DFT results

D019 Fe3Ge [P63/mmc]; PET-OMATPES scaled to r²SCAN, in a cluster expansion on structures that the potential relaxed and DFT didn't; order-to-disorder transformation temperature 1472 K; complete disordering temperature (MLIP-based cluster expansion, scaled to DFT) 1556 K; antisite concentration at 1000 K from a DFT-scaled cluster expansion of a machine-learned potential 0.2 %; DFT-scaled ordering energy (ML potential cluster expansion) 102 meV/atom